DFT results

* trigonal RuCo2Ag in P3m1, No. 156: DFT (PBEsol) unit cell dimension a 2.633 Å, lattice parameter c 8.543 Å
* tetragonal Cs2PbCl2At2 in I4/mmm, No. 139, neutral cesium vacancy, 35-atom supercell: DD-RSH-CAM (remark: doubtful) net magnetic moment of the simulation cell (spin only) 1 Bohr magnetons